First-principles data

Within r2SCAN+rVV10, Sn<sub>4</sub>Sr<sub>3</sub>Sb (I4/mcm) is found to have an enthalpy of formation of -0.77 eV atom⁻¹. K2Ca(SeO3)2 (R-3m) was studied in r2SCAN+rVV10, where its enthalpy of formation equals -1.85 eV atom⁻¹. Within r2SCAN, InAcCa (P6<sub>3</sub>/mmc) is found to have an enthalpy of formation of -0.51 eV atom⁻¹. Within r2SCAN+rVV10, CsNa6Au2 (R-3m) is found to have an enthalpy of formation of -0.10 eV atom⁻¹. Within r2SCAN, Ni<sub>8</sub>Fe<sub>3</sub> (C2/m) is found to have an enthalpy of formation of -0.10 eV atom⁻¹. Within r2SCAN, Mg2Hg3Se5 (I-4m2) is found to have an enthalpy of formation of -0.73 eV atom⁻¹. BiAuO3 (Pnma) was studied in r2SCAN+rVV10, where its enthalpy of formation equals -0.77 eV atom⁻¹. GaZnNb<sub>4</sub>C<sub>2</sub> (P-6m2) was studied in r2SCAN, where its enthalpy of formation equals -0.52 eV atom⁻¹. Within r2SCAN, ScCo6As4 (P-6m2) is found to have an enthalpy of formation of -0.34 eV atom⁻¹. PbRb<sub>3</sub>F<sub>6</sub> (P2<sub>1</sub>/c) was studied in r2SCAN, where its enthalpy of formation equals -2.68 eV atom⁻¹. ZnFe<sub>2</sub> (P-3m1) was studied in r2SCAN, where its enthalpy of formation equals 0.08 eV atom⁻¹. Within r2SCAN, SnHgTl<sub>2</sub>Se<sub>4</sub> (I-42m) is found to have an enthalpy of formation of -0.44 eV atom⁻¹. pseudobrookite-type trititanium pentoxide was studied in r2SCAN+U, where its enthalpy of formation equals -3.21 eV atom⁻¹. In the lab, Ti3O5 (β) shows a formation enthalpy of -585 kcal/mol (298 K). CaGa(HPO<sub>4</sub>)(PO<sub>4</sub>)·2H<sub>2</sub>O (P2<sub>1</sub>) was studied in r2SCAN+rVV10, where its enthalpy of formation equals -2.04 eV atom⁻¹. AlBiTeCl<sub>4</sub> (I-4) was studied in r2SCAN+rVV10, where its enthalpy of formation equals -1.36 eV atom⁻¹. Within r2SCAN, Mo<sub>7</sub>RuSc<sub>16</sub>O<sub>48</sub> (Fmmm) is found to have an enthalpy of formation of -2.99 eV atom⁻¹.